ordered CuIn0.5Ga0.5O2 (P-3m1, no. 164), substitutional Pb impurity at the Ga site, 1-in-4 replacement / PBE+U+D3(BJ) (remark: doubtful) / total spin moment per cell 0.124 μ_B / largest single-site spin moment (m_max) 0.023 μ_B
PbFCl-type CaFBr (P4/nmm, no. 129), neutral Br vacancy defect, 24-atom supercell / PBEsol+D3 (remark: doubtful) / total spin moment per cell 0.002 μ_B / largest single-site spin moment (m_max) 0.000 μ_B
MgCdIn4O8 (F-43m), neutral Mg-on-In antisite, 28-atom cell / PBEsol / total spin moment per cell 0.999 μ_B / largest single-site spin moment (m_max) 0.136 μ_B
ordered ZrNCl0.5Br0.5, substitutional Bi impurity at the Zr site (site 1 of 2) in a sheet, 1-in-8 replacement / PW91 (remark: doubtful: the moment doesn't fit the electron count, so bands are partly filled on this k-mesh) / total spin moment per cell 0.554 μ_B / largest single-site spin moment (m_max) 0.041 μ_B
β-Si3N4 (P63/m, no. 176), substitutional Ge impurity at the N site (site 2 of 2), 1-in-16 replacement / PBE (remark: doubtful) / total spin moment per cell 0.374 μ_B / largest single-site spin moment (m_max) 0.065 μ_B
Al3InGa2N6 (P1, no. 1), neutral N vacancy defect (site 4 of 6), 36-atom supercell / r2SCAN (remark: doubtful) / total spin moment per cell 1 μ_B
Sc5InN6 (P2/m, no. 10), neutral Sc vacancy defect (site 2 of 3), 24-atom supercell / PBE (remark: doubtful) / total spin moment per cell 0.380 μ_B / largest single-site spin moment (m_max) 0.109 μ_B
TlCl (Fm-3m, no. 225), substitutional S impurity at the Cl site, 1-in-16 replacement / PBE (remark: doubtful) / total spin moment per cell 0.248 μ_B / largest single-site spin moment (m_max) 0.086 μ_B
ordered Ba0.5Ca0.5F2 (R-3m, no. 166), substitutional Lu impurity at the Ba site, 1-in-4 replacement / PBE+D3(BJ) / total spin moment per cell 0.998 μ_B / largest single-site spin moment (m_max) 0.032 μ_B
ordered Ge0.5Si2.5N4 (I-4, no. 82), substitutional O impurity at the N site (next to 1 Ge and 2 Si), 1-in-16 replacement / PBEsol / total spin moment per cell 0.999 μ_B / largest single-site spin moment (m_max) 0.331 μ_B
Bi5SbSe6 (P3m1), Pb substituting for Bi (site 3 of 5), 1 in 15 / r2SCAN (remark: doubtful: the moment doesn't fit the electron count, so bands are partly filled on this k-mesh) / total spin moment per cell 0.556 μ_B / largest single-site spin moment (m_max) 0.058 μ_B
CoF2 (P42/mnm, no. 136), neutral interstitial Li atom, biaxial ε_∥ = -1.6% on (001), 24 atoms/cell / PBEsol / total spin moment per cell 23 μ_B / largest single-site spin moment (m_max) 2.450 μ_B
GaAlN2 (P3m1), Pb substituting for Ga (site 1 of 2), 25% Pb / r2SCAN+D3(BJ) (remark: doubtful: the moment doesn't fit the electron count, so bands are partly filled on this k-mesh) / total spin moment per cell 0.829 μ_B / largest single-site spin moment (m_max) 0.151 μ_B
ordered Hf0.5Ti0.5O2 (I-4m2, no. 119), neutral Hf vacancy defect, 30-atom supercell / PBEsol / total spin moment per cell 4 μ_B / largest single-site spin moment (m_max) 0.818 μ_B
CrFeO3 (R-3, no. 148), substitutional Cd impurity at the Fe site, 1-in-8 replacement / r2SCAN / total spin moment per cell 12 μ_B / largest single-site spin moment (m_max) 3.778 μ_B
Ba2SrSn3O9 (P-3m1, no. 164), neutral Sn vacancy defect (site 1 of 2), 30-atom supercell / LDA / total spin moment per cell 4 μ_B / largest single-site spin moment (m_max) 0.568 μ_B
Al2CS (R3m, no. 160), neutral Al vacancy defect (3-fold site), biaxially strained by -2% in the (0001) plane (ordered-cell indices), supercell of 28 atoms / PBE / total spin moment per cell 1 μ_B / largest single-site spin moment (m_max) 0.176 μ_B
HfSiO4 (F-43m, no. 216), substitutional B impurity at the Si site, 1-in-4 replacement / PBEsol / total spin moment per cell 1 μ_B / largest single-site spin moment (m_max) 0.123 μ_B
SrSnO3 (Imma, no. 74), neutral Sn vacancy defect, 30-atom supercell / PBEsol+D3(BJ) / total spin moment per cell 4 μ_B / largest single-site spin moment (m_max) 0.493 μ_B
Zn2Mn3O8 (P63mc, no. 186), neutral O vacancy defect (next to 3 Mn and 1 Zn), 26-atom supercell / PBEsol+U / total spin moment per cell 20 μ_B / largest single-site spin moment (m_max) 3.667 μ_B
ordered Ge0.25Si0.75 (R3m, no. 160), neutral Ge vacancy defect, +1.5% biaxial strain in the (0001) plane (cubic {111}), 28-atom supercell / HSE06 (remark: doubtful) / total spin moment per cell 0.500 μ_B / largest single-site spin moment (m_max) 0.159 μ_B
KSrCO3F (Amm2, no. 38), substitutional Bi impurity at the Sr site, (11-20)-oriented, in-plane biaxial strain of +2%, 1 of 4 sites doped / MS2 / total spin moment per cell 1 μ_B / largest single-site spin moment (m_max) 0.544 μ_B
olivine-type Mg2SnS4, substitutional Na impurity at the Mg site (site 1 of 2), 1-in-8 replacement / PBE (remark: doubtful: the moment doesn't fit the electron count, so bands are partly filled on this k-mesh) / total spin moment per cell 0.584 μ_B / largest single-site spin moment (m_max) 0.064 μ_B
perovskite KMgF3 (Pm-3m, no. 221), substitutional Cu impurity at the Mg site, 1-in-8 replacement / PBEsol+U+D3 / total spin moment per cell 1 μ_B / largest single-site spin moment (m_max) 0.749 μ_B
Ge4SnSiN8 (R3m), neutral Ge vacancy (4-fold site), 28-atom cell / r2SCAN / total spin moment per cell 4 μ_B / largest single-site spin moment (m_max) 0.637 μ_B
MgMn2O4 (I41/a, no. 88), substitutional N impurity at the O site, 12.5% N-doped / vdW-DF (remark: not the ground state) / total spin moment per cell 13.04 μ_B
HfSn3O8 (P2/m), Ga substituting for Sn (site 2 of 2), 1 in 6 / PBE (remark: doubtful) / total spin moment per cell 0.151 μ_B / largest single-site spin moment (m_max) 0.031 μ_B
ordered In0.4Al0.6As0.8Sb0.2 (Cm, no. 8), neutral Sb self-interstitial, 30-atom supercell / LDA (remark: doubtful) / total spin moment per cell 0.325 μ_B / largest single-site spin moment (m_max) 0.056 μ_B
orthorhombic MgSiN2 (Pna21, no. 33), neutral N vacancy defect (site 2 of 2), 32-atom supercell / PBEsol / total spin moment per cell 0.999 μ_B / largest single-site spin moment (m_max) 0.137 μ_B
Ba3In2O6 (I4/mmm, no. 139), substitutional F impurity at the O site (next to 1 In), 16.7% F-doped / r2SCAN (remark: doubtful: the moment doesn't fit the electron count, so bands are partly filled on this k-mesh) / total spin moment per cell 0.665 μ_B / largest single-site spin moment (m_max) 0.124 μ_B
ordered In0.2Al0.8Sb (Cm, no. 8), neutral Al vacancy defect (site 2 of 4), 30-atom supercell / PBE+D3(BJ) (remark: doubtful) / total spin moment per cell 0.993 μ_B
Ba2ZrSnO6 (Fm-3m, no. 225), neutral Sn vacancy defect, 40-atom supercell / LAK (remark: doubtful: the moment doesn't fit the electron count, so bands are partly filled on this k-mesh) / total spin moment per cell 3.334 μ_B / largest single-site spin moment (m_max) 0.468 μ_B